Computed values

Task: estimate the DFT (LDA) result for IrPt2 [P-3m1].
Answer: N(E) within ~0.2 eV of E_F 1.515 states/eV per atom and average band velocity magnitude at E_F 3.940 10⁵ m/s

Q: What does DFT (r2SCAN) give for ordered Hf0.5Ti0.5N [P-3m1]?
A: The V/N is 11 Å³/atom.

Task: estimate the DFT (LDA) result for NiCuZnAl [F-43m].
Answer: N(E) within ~0.2 eV of E_F 0.327 states/eV per atom and average band velocity magnitude at E_F 9.318 10⁵ m/s

Q: What does HSE06+D3 give for a sheet of SbSe2 [C2/m] (1 layer)?
A: The calculated minimum direct band gap is 2.316 eV and the hole conductivity effective mass (directional harmonic mean) is 0.294 m₀.

Task: estimate the HISS result for the (100) surface plane of Ir5Rh4 [I4/mmm] (16.1 Å film).
Answer: N(E) within ~0.2 eV of E_F 0.755 states/eV per atom

Task: estimate the DFT (r2SCAN) result for Na substituting for Ca (4-fold site) in Ca3SnF2 [Cmcm] (1 in 12).
Answer: a-axis length 9.024 angstrom, b 11.39 angstrom, cell length c 5.328 angstrom, average of the 4 shortest interatomic distances from the doping site 2.302 angstrom and lattice volume change on a per-atom basis -0.169 %

Q: What does DFT (r2SCAN) give for a neutral missing oxygen atom (V_O) (site 1 of 6) in CdZn2O3 [Pm] (24-atom cell)?
A: The mean radial displacement of the defect's first coordination shell (positive outward) is -0.113 angstrom and the largest atomic shift in the host crystal is 0.337 angstrom.

Q: What does DFT (r2SCAN) give for the (10-10) surface plane of In2AlN3 [P-3m1] (13.6 Å film)?
A: The WF is 5.1 eV.